Simulation summary

| Crystal | Space group | Theory | Result |
|---|---|---|---|
| BaAg$_2$Bi$_2$ | P4/nmm, #129 | r2SCAN meta-GGA | √⟨v_F²⟩ 7.54 10⁵ m/s; ratio of the second-smallest to the smallest plasma frequency 3.0 |
| Ti3Ni16Ru4P6 | R3m | r2SCAN meta-GGA | √⟨v_F²⟩ 1.01 10⁵ m/s |
| RaBa$_3$N | Cmcm, #63 | r2SCAN meta-GGA | √⟨v_F²⟩ 2.28 10⁵ m/s |
| Zr5HTe4 | I4/m | r2SCAN meta-GGA | √⟨v_F²⟩ 3.98 10⁵ m/s; maximum-to-median ratio of the three plasma frequency components, calculated with r2SCAN 1.2 |
| YPtGe | Pnma, #62 | r2SCAN meta-GGA | √⟨v_F²⟩ 5.57 10⁵ m/s; plasma frequency anisotropy ω$_p$,max/ω$_p$,min 1.38 |
| D024 HfPt3 | P63/mmc | r2SCAN meta-GGA | √⟨v_F²⟩ 5.62 10⁵ m/s |
| RbPb$_4$Bi$_3$ | R$\bar{3}$m, #166 | r2SCAN meta-GGA | √⟨v_F²⟩ 5.66 10⁵ m/s; ratio of the second-smallest to the smallest plasma frequency 4.2 |
| W$_2$ReFe$_2$ | R$\bar{3}$m, #166 | r2SCAN meta-GGA | √⟨v_F²⟩ 4.42 10⁵ m/s; ω_p²(majority spin) − ω_p²(minority spin) -11.3 eV² |